Simulation summary

Crystal	Case	Method	Remark	Result
hydroxylated (0001) surface of α-quartz SiO2 with 9.7 geminal silanol groups nm⁻²	etch step (*O)2SiF(OH) + HF(g) + NH3(g) → (*O)SiF2(OH) + *OH + NH3(g) (HF breaking the Si-O back bond, with NH3 as the proton's relay), periodic surface cell, 1.44 nm² in area	RPBE//r2SCAN+rVV10	r2SCAN+rVV10 missed its lab check on barriers	activation barrier relative to the initial state 1.73 eV; transition state energy with respect to the separated reactants 0.86 eV; reverse activation energy from an intermediate 0.56 eV; maximum energy climb along the path through desorption, from any state to a later one 1.73 eV
(10-10)-oriented AlN functionalized with a single NH2 at every surface Al site and a single H at every surface N site	reaction N-AlH2(NEtMe2)* + NH3 → N-AlH(NH2)(NEtMe2)* + H2 (co-reactant's ligand exchange; following N-H* + AlH3(NEtMe2) → N-AlH2(NEtMe2)* + H2; the grafted Al is bonded to one N and two NH2 of the surface), simulation box cross-sectional area: 0.93 nm2	r2SCAN+rVV10	this method missed its lab check on barriers; a ligand had already left the adsorbed group, unlike in the equation; the reference surface relaxed to a lower form; the starting fragment isn't quite the equation's	activation energy E_a measured from the adsorbed state 0.67 eV; TS energy relative to isolated reactants 0.25 eV; ΔE‡_rev (adsorbed products → TS) 1.04 eV; largest energy rise from any state to any later state along the reaction coordinate, including product desorption 0.67 eV
Si(100)-(2×1), with one F on each dimer atom	etch step F(g) → F (on the site's own Si), with the surface's Ge-Si (the named bond) parted (the first reaction of F• near the Si-Ge back bond of (*Ge)2(*SiF)SiF; Ge in place of two of the site's Si neighbours), 1.18 nm² cell	rev-vdW-DF2//r2SCAN+rVV10	r2SCAN+rVV10 missed its lab check on barriers; a barrierless path may exist; a lower path may exist; another bond may react more easily; semilocal DFT tends to lower or remove radicals' barriers; the etchant has already bound at the start; the path was followed in a higher electronic state; the saddle may be that of another motion	activation barrier relative to the initial state 0.09 eV; transition state energy with respect to the separated reactants -2.83 eV
OH-containing amorphous SiO2 (OH/Si molar ratio 1/6, cell composition Si36O75H6)	reaction Si-OH + CH3OH → Si-OCH3 + H2O of one molecule with one Si-OH bond, one 1.61 Å bond chosen for a low-energy saddle point, first coordination shell 4 O around the attacked Si and 1 H + 1 Si around the leaving O, whose bond angle is 121°	r2SCAN+rVV10	barely checked against measurements; the glass is a bond-switching model; probably about 0.2 eV too low, to judge by coupled cluster on molecules; the highest of 2 saddles	activation barrier ΔE‡ referenced to the molecule's most stable precursor state at the bond 1.19 eV
hydroxylated α-Al2O3(0001) with 15.3 bridging OH/nm²	reaction CoCp(CO)2 → Co(C5H5)(CO)* + CO (neutral ligand's displacement), slab model with a 1.37 nm² lateral cell	RPBE//r2SCAN+rVV10	not checked against measurements; a spin crossing wasn't calculated; a structure isn't fully relaxed; its electronic state is in doubt	E_a from the adsorbed state 2.12 eV; E_TS relative to separated reactants 2.36 eV; ΔE‡_rev (adsorbed products) 0.17 eV
pristine In0.5Ga0.5As(110)	etch step *AsH2 + *AsH → *As + AsH3(g) (AsH3 forming from AsH2 and a neighbouring AsH; once the site has reacted with 3 HCl), simulation box with 1.46 nm² in-plane area	r2SCAN+rVV10	not checked against measurements; a higher saddle may lie on the way; the alloy is an ordered stand-in; the initial surface may have a lower form; the saddle covers only a later part of the step	activation energy 1.34 eV
hydroxylated bixbyite In2O3(111), OH_br density = 3.4 nm⁻² (br = bridging)	reaction O-InMe2* + O3 → O-InMe(OOOMe)* (oxidant's insertion; following O-H* + InMe3 → O-InMe2* + CH4; the grafted In is bonded to one O and one OH of the surface), slab model with a 1.78 nm² lateral cell	ωB97M-V//r2SCAN+rVV10	not checked against measurements; a barrierless path may exist; one determinant describes ozone poorly; the saddle may be that of another motion; the surface has already gained unpaired spins	E_a from the adsorbed state 0.14 eV
α-AlF3(01-12) at its fivefold site	ligand transfer F* + AlCl(CH3)2 → CH3* + AlFCl(CH3), which hands CH3 to a top Al atom (originally bonded to 5 F), 1.92 nm² cell	r2SCAN+rVV10	this method missed its lab check on barriers; a higher saddle may lie on the way; a lower path may exist; the saddle may be that of another motion	E_a from the adsorbed state 0.67 eV; transition state energy with respect to the separated reactants -1.53 eV; barrier for the reverse step, starting from the adsorbed products 0.49 eV
monoclinic ZrO2(-111), hydroxylated with 2.3 nm⁻² terminal OH, 2.3 nm⁻² bridging OH and 2.3 nm⁻² H2O	reaction O-H* + Zr(NMe2)4 → O-Zr(NMe2)3* + HNMe2 (first ligand exchange), slab model with a 1.33 nm² lateral cell	r2SCAN+rVV10	this method missed its lab check on barriers; a barrierless path may exist; a lower path may exist; other bonds change too	E_a from the adsorbed state 0.01 eV; E_TS relative to separated reactants -1.65 eV; ΔE‡_rev (adsorbed products) 0.26 eV
β-Si3N4(0001) slab with 6.0 NH2 and 6.0 NH surface sites per nm²	reaction N-SiH2(NHtBu)* + H → N-SiH2* + tBuNH2 (ligand's removal by a hydrogen atom; following N-H* + SiH2(NHtBu)2 → N-SiH2(NHtBu)* + tBuNH2; the grafted Si is bonded to one NH of the surface), simulation box cross-sectional area: 1.50 nm2	rev-vdW-DF2//r2SCAN+rVV10	not checked against measurements; the saddle covers only part of the step	activation energy E_a measured from the adsorbed state 0.26 eV; TS energy relative to isolated reactants 0.11 eV; ΔE‡_rev (adsorbed products → TS) 0.35 eV
TiSi2O6 glass	reaction Si-O + NH3 → Si-NH2 + H-O of one molecule with one Si-O bond, local geometry of one site picked for a low-energy final state: 1.61 Å bond from the attacked Si (4 O ligands) to the leaving O (bound to 1 Si and 1 Ti, 159° apart)	PBE0-D3(BJ) on r2SCAN+rVV10 geometries	barely checked against measurements; a learned potential made the glass; other bonds change too; probably about 0.2 eV too low, to judge by coupled cluster on molecules; the search is unsure in glasses with a metal; the highest of 3 saddles	activation barrier ΔE‡ referenced to the molecule's most stable precursor state at the bond 0.65 eV
La2O3 glass	reaction La-O + NH3 → La-NH2 + H-O of one molecule with one La-O bond, one typical site: 2.46 Å bond, attacked La with 7 O neighbors, leaving O with 4 La neighbors, angles to the bond 104°, 106° and 135°	rev-vdW-DF2 on r2SCAN+rVV10 geometries	barely checked against measurements; a learned potential made the glass; other bonds change too; probably about 0.2 eV too low, to judge by coupled cluster on molecules; the search is unsure in glasses with a metal; includes the molecule's move from another atom, where it may react more easily; the attacked bond doesn't fully break	activation barrier ΔE‡ referenced to the molecule's most stable precursor state at the bond 1.16 eV
GaAs(110) clean surface	reaction AsH3(g) → AsH2* + H* (dissociative adsorption; AsH2 goes to the Ga atom and H to the P atom) at two bonded surface atoms (bare Ga and bare P), slab model with a 1.35 nm² lateral cell	ωB97M-V//r2SCAN+rVV10	r2SCAN+rVV10 missed its lab check on barriers; the saddle may be that of another motion	forward barrier from an intermediate state 1.11 eV; E_TS relative to separated reactants 0.35 eV; reverse activation energy from an intermediate 0.68 eV
La2Si2O7 glass	reaction Si-O + HBr → Si-Br + H-O of one molecule with one Si-O bond, a single typical 1.66 Å bond between the attacked Si (bound to 4 O) and the leaving O (bound to 2 Si, bond angle 118°)	r2SCAN on r2SCAN+rVV10 geometries	barely checked against measurements; a learned potential made the glass; other bonds change too; probably about 0.2 eV too low, to judge by coupled cluster on molecules; the search is unsure in glasses with a metal; the highest of 3 saddles; includes the molecule's move from another atom, where it may react more easily; next to no barrier is left with zero-point energy; a higher saddle may lie on the way	activation barrier ΔE‡ referenced to the molecule's most stable precursor state at the bond 0.01 eV
monoclinic HfO2(-111) bearing 2.3 terminal OH and 2.3 bridging OH per nm² (hydroxylated)	reaction O-BCl2* + H2O → O-BCl(OH)* + HCl (co-reactant's ligand exchange; following O-H* + BCl3 → O-BCl2* + HCl; the grafted B is bonded to two O of the surface), simulation box cross-sectional area: 1.31 nm2	RPBE//r2SCAN+rVV10	r2SCAN+rVV10 missed its lab check on barriers; the barrier may be largely the molecule's release from another site; the reference surface relaxed to a lower form	activation energy E_a measured from the adsorbed state 1.22 eV; TS energy relative to isolated reactants 0.57 eV
clean, dimer-reconstructed Si0.5Ge0.5(100) with buckled dimers in a p(2×2) cell	etch step (*Ge)2(*SiCl)GeCl → (*Ge)2GeCl2 + *Si (Cl moving from its neighbour; once the site has reacted with 1 Cl2), simulation box with 1.22 nm² in-plane area	HSE06-D3(BJ)//r2SCAN+rVV10	r2SCAN+rVV10 missed its lab check on barriers; one random arrangement of the alloy	activation energy 2.06 eV
clean (110) facet of rutile-structured TiO2	ligand transfer O* + PCl3 → O-PCl2* + Cl*, which hands Cl to a top Ti atom (originally bonded to 5 O), periodic surface cell, 1.15 nm² in area	rev-vdW-DF2//r2SCAN+rVV10	not checked against measurements; a higher saddle may lie on the way; a lower path may exist; a spin crossing wasn't calculated; its electronic state is in doubt; other bonds change too; sensitive to the slab's thickness; the saddle covers only a later part of the step; the surface has already gained unpaired spins	E_a from the adsorbed state 0.03 eV; E_a,overall (largest rise from any state to a later one) 0.03 eV
otherwise clean AlSb(110)	reaction CH3* + H* → CH4(g) (recombinative desorption) at two top atoms that face each other across a trough (Al-CH3 and Sb-H), 1.61 nm² cell	HSE06-D3(BJ)//r2SCAN+rVV10	r2SCAN+rVV10 missed its lab check on barriers	activation energy 1.09 eV; ΔE‡_rev (adsorbed products) 1.79 eV
Ti(0001) with 0.8 Br/nm² on the terrace	etch step *Ti + *Br → TiBr(g) (the Ti is an adatom, and takes Br from the terrace), periodic surface cell, 1.19 nm² in area	RPBE//r2SCAN+rVV10	not checked against measurements; its electronic state is in doubt; r2SCAN+rVV10's magnetism here may be an artefact; the saddle may be that of another motion	activation energy 0.13 eV; barrier for the reverse step, starting from the adsorbed products 0.13 eV
clean Ge(001)-2×1	reaction SnH4(g) → SnH3* + H* (dissociative adsorption; SnH3 goes to the Sn atom and H to the Ge atom) at the two atoms of one dimer (bare Ge and bare Sn), 2.56 nm² cell	HSE06-D3(BJ)//r2SCAN+rVV10	r2SCAN+rVV10 missed its lab check on barriers; one fragment hasn't reached its own site	E_a from the adsorbed state 0.22 eV; E_TS relative to separated reactants -0.46 eV; E_a,overall (largest energy increase from any state to a later one) 0.22 eV
SiC (4H polytype, (0001) surface, each top Si singly H-terminated)	etch step (*C)2Si(OH)2 + H2O(g) → (*C)Si(OH)3 + *CH (H2O breaking the Si-C back bond; once the site has reacted with 1 H2O), simulation box with 0.98 nm² in-plane area	HSE06-D3(BJ)//r2SCAN+rVV10	r2SCAN+rVV10 missed its lab check on barriers; on the hexagonally stacked one of this polytype's two terraces	E_a (from the adsorbed state) 2.28 eV; TS energy relative to isolated reactants 1.89 eV; reverse activation barrier 2.32 eV
Cl-covered Ge(001)-2×1	reaction GeCl2(g) + Cl* → GeCl3* (insertion in a surface bond) at a surface Ge atom, 2.56 nm² cell	r2SCAN+rVV10	not checked against measurements	E_a from the adsorbed state 0.46 eV; E_TS relative to separated reactants 0.12 eV; barrier for the reverse reaction 1.01 eV; E_a,overall (largest energy increase from any state to a later one) 0.46 eV
otherwise H-covered GaN(0001)	reaction B(C2H5)3(g) + NH2* → NH(B(C2H5)2)* + C2H6(g) (exchange with a surface group; the two bonds swap partners) at a surface Ga atom, H on three top atoms in four, a neighbouring Ga bears H, 1.05 nm² cell	r2SCAN+rVV10	not checked against measurements; the surface rearranged as it relaxed	forward barrier from an intermediate state 1.64 eV; E_TS relative to separated reactants -0.35 eV; ΔE‡_rev (adsorbed products) 1.19 eV
Si2N2O (amorphous, surface groups per nm²: 1.7 NH2, 3.4 OH, 3.4 NH)	etch step (*NH)2(*O)Si(OH) + HF(g) + HF(g) → (*NH)2SiF(OH) + *OH + HF(g) (HF breaking the Si-O back bond, with a second HF as the proton's relay), Si site with initial bond lengths Si-O 1.62, 1.66 Å and Si-N 1.70, 1.73 Å, breaking the 1.66 Å bond, 1.18 nm² cell	r2SCAN+rVV10	this method missed its lab check on barriers; a higher saddle may lie on the way; a lower path may exist; its edge-sharing tetrahedra may be unusually reactive; one patch of a glass that a learned potential made; one site of one small amorphous model; the surface is metastable, as it has a lower form	E_a (from the adsorbed state) 2.60 eV; TS energy relative to isolated reactants 0.87 eV; ΔE‡_rev (adsorbed products → TS) 2.04 eV